Formula & Symmetry & Case & Functional & Result \\
\hline
Ni2 Sc1 Y5 Zn4 & C2/m, No. 12 & - & hybrid DFT (HSE06) & energy of formation -0.4 eV per atom \\
Mg2 Pd3 Sb1 & - & thin (11-20)-oriented layer, film thickness ~9 Å, plane indexed on the ordered lattice & vdW-DF2 & work function 4.4 eV \\